## diamond cubic elemental silicon, Zn_{Si}–Zn_{Si} complex, charge -1, spin 1/2, about C2h symmetry, nucleus: Si with 4 Si at 2.34 to 2.36 Å, 2.34 Å from the atom with the most spin, mean of 4 alike
r2SCAN on HSE06 geometries results
remark: probably depends on the cell's size; the isotropic part lacks core polarization
isotropic ²⁹Si hyperfine parameter A_iso: -1.28 MHz
b(²⁹Si) (A∥ = a + 2b): -2.28 MHz

## monoclinic zirconium(IV) oxide, point defect Si_{Zr}, charge +1, spin 1/2, about C1 symmetry, nucleus: Si with 4 O at 1.62 to 1.70 Å, part of the defect, 3.35 Å from the atom with the most spin
DD-PBE0 on HSE06 geometries results
remark: the isotropic part lacks core polarization
isotropic ²⁹Si hyperfine parameter A_iso: 0.92 MHz
b(²⁹Si) (A∥ = a + 2b): -0.39 MHz

## 3C-SiC (space group F-43m), interstitial C, 3C polytype, charge 0, spin 1, about D2d symmetry, nucleus: Si with 4 C at 1.88 to 1.90 Å, 3.46 Å from the atom with the most spin, mean of 8 alike
HSE06 results
remark: the isotropic part lacks core polarization
isotropic ²⁹Si hyperfine parameter A_iso: -1.38 MHz
b(²⁹Si) (A∥ = a + 2b): -0.32 MHz

## beta-Si3N4 (space group P63/m), vacancy of Si, charge -1, spin 1/2, about C1 symmetry, nucleus: Si with 4 N at 1.73 to 1.74 Å, 3.92 Å from the atom with the most spin
PBEsol on HSE06 geometries results
remark: the isotropic part lacks core polarization
isotropic ²⁹Si hyperfine parameter A_iso: 3.40 MHz
b(²⁹Si) (A∥ = a + 2b): -0.48 MHz

## Si2N2O (space group Cmc21), Ti on Si's site, charge -2, spin 1, about C1 symmetry, nucleus: Si with 1 O at 1.64 Å and 3 N at 1.64 to 1.75 Å, 3.31 Å from the atom with the most spin
HSE06 results
remark: this charge is never the stable one; the ground state is unsure; the isotropic part lacks core polarization
isotropic ²⁹Si hyperfine parameter A_iso: -24.9 MHz
b(²⁹Si) (A∥ = a + 2b): -0.83 MHz

## low quartz (silicon(IV) oxide), Fᵢ–C_{O} complex, charge 0, spin 1/2, about C1 symmetry, nucleus: Si with 3 O at 1.61 Å and 1 C at 1.82 Å, 1.82 Å from the atom with the most spin, mean of 2 alike
DD-PBE0 on HSE06 geometries results
remark: the isotropic part lacks core polarization
isotropic ²⁹Si hyperfine parameter A_iso: 54.1 MHz
b(²⁹Si) (A∥ = a + 2b): -2.09 MHz